crystal & system & method & remark & relative energy with respect to the ferroelectric Pca2_1 phase [meV per formula unit] \\
\hline
P21/c-phase Hf$_{0.5}$Zr$_{0.5}$O$_2$ with 6.25% of cation sites Gd, 3.12% of cation sites Ge and 1.56% of O sites vacant to compensate charge & fully relaxed, single Zr$_{15}$Hf$_{14}$Gd$_2$GeO$_{63}$ SQS & HSE06 on r²SCAN+rVV10 geometries & not checked against measurements & -53.0 \\
samarium-doped tetragonal Hf$_{0.5}$Zr$_{0.5}$O$_2$ (space group P42/nmc) with Sm on 6.25% of its cation sites and compensating vacancies on 1.56% of its O sites & fully relaxed, single Hf$_{15}$Zr$_{15}$Sm$_2$O$_{63}$ SQS & DFT (LDA) & the same calculation in r2SCAN+rVV10 missed its lab check; the tetragonal cell is distorted, and is tetragonal only on average & -1.3 \\
P21/c-phase Hf$_{0.5}$Zr$_{0.5}$O$_2$ with 6.25% of cation sites Al, 6.25% of cation sites Ga and 3.12% of O sites vacant to compensate charge & fully relaxed, single Hf$_{14}$Zr$_{14}$Al$_2$Ga$_2$O$_{62}$ SQS & DFT-PBEsol & not checked against measurements; the polar phase is strongly distorted & -52.9 \\
(Nb, N)-codoped HfO$_2$ in the antipolar Pbca structure (6.25% cation and 3.12% anion substitution, respectively) & fully relaxed, single Hf$_{30}$Nb$_2$O$_{62}$N$_2$ SQS & DFT-PBEsol & not checked against measurements & -14.5 \\
monoclinic (P21/c) Hf0.5Zr0.5O2 with In on 18.8% of the cation sites and compensating vacancies on 4.69% of the O sites & stress-free, one quasi-random Hf13Zr13In6O61 cell & DFT (LDA) & not checked against measurements; the polar phase is strongly distorted; a more distorted form of the stress-free polar phase is lower & -42.1 \\
monoclinic (P21/c) HfO2 with Gd on 6.25% of the cation sites and Ta on 6.25% of the cation sites & stress-free, one quasi-random Hf28Gd2Ta2O64 cell & r²SCAN+rVV10 & not checked against measurements & -33.9 \\
antipolar Pbca polymorph of ZrO$_2$ co-substituted with gallium (6.25% of metal sites) and scandium (6.25% of metal sites) and compensated by oxygen vacancies (3.12% of oxygen sites) & fully relaxed, single Zr$_{28}$Ga$_2$Sc$_2$O$_{62}$ SQS & r²SCAN+rVV10 & not checked against measurements; the polar phase is strongly distorted & -2.0 \\
ZrO$_2$:Ce (antipolar Pbca, 6.25% of cation sites, adjacent cation planes ⊥ polar-phase b filled sequentially) & Zr$_{30}$Ce$_2$O$_{64}$ supercell, zero stress & r²SCAN+rVV10 & not checked against measurements & -11.1 \\
Sc/Nb co-substituted HfO$_2$ (monoclinic, P21/c) with cation fractions of 3.12% and 3.12%, respectively & fully relaxed, single Hf$_{30}$ScNbO$_{64}$ SQS & DFT (LDA) & not checked against measurements & -50.3 \\
P21/c-phase Hf$_{0.5}$Zr$_{0.5}$O$_2$ with 3.12% of cation sites Al, 3.12% of cation sites Ga and 1.56% of O sites vacant to compensate charge & fully relaxed, single Hf$_{15}$Zr$_{15}$AlGaO$_{63}$ SQS & HSE06 on r²SCAN+rVV10 geometries & not checked against measurements & -65.4 \\
P42/nmc HfO$_2$ containing 3.12 cation% Si and non-compensating O vacancies on 3.12% of the O sublattice & fully relaxed, single Hf$_{31}$SiO$_{62}$ SQS & DFT-PBEsol & the same calculation in r2SCAN+rVV10 missed its lab check & 35.6 \\
antipolar orthorhombic (Pbca) Hf0.5Zr0.5O2 with Ge on 6.25% of the cation sites and uncompensated vacancies on 1.56% of the O sites & stress-free, one quasi-random Hf15Zr15Ge2O63 cell & DFT-PBEsol & not checked against measurements & -8.2 \\
monoclinic (P21/c) ZrO2 with Al on 9.38% of the cation sites and V on 9.38% of the cation sites & stress-free, one quasi-random Zr26Al3V3O64 cell & HSE06 on r²SCAN+rVV10 geometries & not checked against measurements; the polar phase is strongly distorted & -65.5 \\
monoclinic (P21/c) Hf0.5Zr0.5O2 with Zn on 9.38% of the cation sites and compensating vacancies on 4.69% of the O sites & stress-free, one quasi-random Zr15Hf14Zn3O61 cell & HSE06 on r²SCAN+rVV10 geometries & not checked against measurements & -59.8 \\
boron-doped tetragonal Hf$_{0.5}$Zr$_{0.5}$O$_2$ (space group P42/nmc) with B on 6.25% of its cation sites and compensating vacancies on 1.56% of its O sites & fully relaxed, single Hf$_{15}$Zr$_{15}$B$_2$O$_{63}$ SQS & DFT (r2SCAN) & the same calculation in r2SCAN+rVV10 missed its lab check; the tetragonal cell is distorted, and is tetragonal only on average & -6.3 \\
antipolar Pbca-Hf$_{0.5}$Zr$_{0.5}$O$_2$ with 6.25% of the host cations replaced by ytterbium and 1.56% of the oxygen sites left vacant to compensate & fully relaxed, single Hf$_{15}$Zr$_{15}$Yb$_2$O$_{63}$ SQS & DFT-PBEsol & not checked against measurements & -10.7 \\